baddeleyite (ZrO₂), interstitial N (Nᵢ), charge 0, spin 1/2, about C1 symmetry, nucleus: Zr with 7 O at 2.10 to 2.32 Å and 1 N at 2.20 Å, 2.2 Å from the atom with the most spin
functional: r2SCAN on HSE06 geometries
remark: this charge is never the stable one; the isotropic part is numerically unsure by about 3 MHz; the isotropic part lacks core polarization; in a test radical the isotropic part was over 25% off the all-electron value
isotropic ⁹¹Zr HFCC: 5.74 MHz